compound & case & theory & zero-point energy correction [eV] \\
\hline
gaseous HfCpBr⁻ & doublet, anion of: bromo(cyclopentadienyl)hafnium & ωB97X-D3(BJ) & 2.265 \\
gaseous MoCp2Cl2 & name: dichlorobis(cyclopentadienyl)molybdenum & ωB97X-D3(BJ) & 4.792 \\
gaseous RuMe2 & name: dimethylruthenium & ωB97X-D3(BJ) & 1.906 \\
gaseous Ga(tBu)3⁻ & doublet, anion of: tris(tert-butyl)gallium & ωB97X-D3(BJ) & 9.870 \\